amorphous oxide of Ga and Zn in the atomic ratio 1:1, O atom (bonded to 3 Ga at 1.87 to 1.94 Å), pristine structure from quench run 4 / r²SCAN with semicore states (remark: such values missed their lab check; a learned potential made the glass) / ¹⁷O quadrupole coupling constant (C_Q): 5.29 MHz
a-InGaZnO4 (cooling rate 3 K/ps), O atom (bonded to 1 In, 1 Ga and 2 Zn; 3.21 Å from the defect) at an O vacancy holding one H (charge +1; as H on metal; the missing O was bonded to 1 In, 1 Ga and 1 Zn; nearest metals Ga at 1.9 Å, Zn at 1.9 Å, In at 2.2 Å, Ga at 3.5 Å and Ga at 3.5 Å) / r2SCAN (remark: such values missed their lab check; a learned potential made the glass) / ¹⁷O quadrupole coupling constant (C_Q): 2.66 MHz / quadrupolar asymmetry: 0.44
amorphous In-Ga-Zn oxide (In:Ga:Zn = 2:3:1), O atom (bonded to 1 In and 2 Ga; 2.63 Å from the defect) at an O vacancy (charge +2; the missing O was bonded to 2 In and 1 Ga; nearest metals In at 1.7 Å, Ga at 2.1 Å, In at 2.5 Å, Ga at 2.8 Å and Zn at 3.0 Å) / HSE06 on r²SCAN geometries (remark: such values missed their lab check; a learned potential made the glass; includes a lasting rearrangement of the glass) / ¹⁷O quadrupole coupling constant (C_Q): 5.86 MHz
amorphous In-Ga-Zn oxide (In:Ga:Zn = 2:1:1), O atom (bonded to 2 In and 2 Zn; 3.98 Å from the defect) at interstitial H (charge -1; as a hydroxyl; nearest metals Ga at 2.4 Å, In at 2.5 Å, Ga at 2.7 Å, Zn at 2.7 Å and In at 2.7 Å) / r2SCAN (remark: such values missed their lab check; a learned potential made the glass; metals trap two of the electrons, and in HSE06 such forms are almost never as stable as charge +1; includes a lasting rearrangement of the glass) / ¹⁷O quadrupole coupling constant (C_Q): -1.90 MHz / quadrupolar asymmetry: 0.71
amorphous oxide of In and Ga in the atomic ratio 1:2, O atom (bonded to 2 In and 1 Ga; 2.48 Å from the defect) at interstitial H (charge +1; as a hydroxyl; nearest metals Ga at 2.3 Å, Ga at 2.4 Å, In at 2.5 Å, Ga at 3.0 Å and In at 3.0 Å) / HSE06 on r²SCAN geometries (remark: such values missed their lab check; a learned potential made the glass) / ¹⁷O quadrupole coupling constant (C_Q): -3.94 MHz
amorphous oxide of In and Zn in the atomic ratio 2:1, O atom (bonded to 3 In at 2.10 to 2.18 Å), pristine structure from quench run 8 / LAK on r²SCAN geometries (remark: such values missed their lab check; a learned potential made the glass) / ¹⁷O quadrupole coupling constant (C_Q): 4.12 MHz
amorphous oxide of In and Zn in the atomic ratio 1:5, O atom (bonded to 1 In and 3 Zn; 3.74 Å from the defect) at interstitial H (charge +1; as a hydroxyl; nearest metals Zn at 2.4 Å, Zn at 2.4 Å, Zn at 2.5 Å, In at 2.7 Å and Zn at 2.7 Å) / r2SCAN (remark: such values missed their lab check; a learned potential made the glass) / ¹⁷O quadrupole coupling constant (C_Q): -2.38 MHz / quadrupolar asymmetry: 0.25
amorphous Ga-Zn oxide (Ga:Zn = 5:1), O atom (bonded to 2 Ga and 1 Zn; 3.98 Å from the defect) at an O vacancy (charge 0; the missing O was bonded to 3 Ga; nearest metals Ga at 1.5 Å, Ga at 1.7 Å, Ga at 2.4 Å, Ga at 3.1 Å and Ga at 3.4 Å) / HSE06 on r²SCAN geometries (remark: such values missed their lab check; a learned potential made the glass; the sign means little, as η is near 1) / ¹⁷O quadrupole coupling constant (C_Q): -5.32 MHz
a-InGaZnO (In:Ga:Zn = 1:1:2), O atom (bonded to 3 In; to 4 In without the defect; 3.74 Å from the defect) at interstitial H (charge +1; as a hydroxyl; nearest metals Ga at 2.4 Å, Zn at 2.5 Å, Ga at 2.7 Å, Zn at 2.8 Å and In at 2.9 Å) / HSE06 on r²SCAN geometries (remark: such values missed their lab check; a learned potential made the glass) / ¹⁷O quadrupole coupling constant (C_Q): -3.92 MHz
a-InGaZnO (In:Ga:Zn = 3:2:1), O atom (bonded to 2 In and 1 Ga at 1.84 to 2.15 Å), pristine structure from quench run 3 / LAK on r²SCAN geometries (remark: such values missed their lab check; a learned potential made the glass) / ¹⁷O quadrupole coupling constant (C_Q): 4.22 MHz
a-InGaZnO (In:Ga:Zn = 1:2:1), O atom (bonded to 2 Ga and 2 Zn; 3.39 Å from the defect) at an O vacancy (charge 0; the missing O was bonded to 2 Ga and 1 Zn; nearest metals Ga at 1.6 Å, Ga at 1.9 Å, Zn at 2.6 Å, Ga at 3.0 Å and Ga at 3.1 Å) / HSE06 on r²SCAN geometries (remark: such values missed their lab check; a learned potential made the glass) / ¹⁷O quadrupole coupling constant (C_Q): -3.78 MHz
amorphous oxide of In and Ga in the atomic ratio 1:5, O atom (bonded to 3 Ga; 2.36 Å from the defect) at an O vacancy (charge 0; the missing O was bonded to 4 Ga; nearest metals Ga at 1.5 Å, Ga at 2.0 Å, Ga at 2.3 Å, Ga at 2.4 Å and Ga at 3.3 Å) / r2SCAN (remark: such values missed their lab check; a learned potential made the glass) / ¹⁷O quadrupole coupling constant (C_Q): 6.23 MHz / quadrupolar asymmetry: 0.57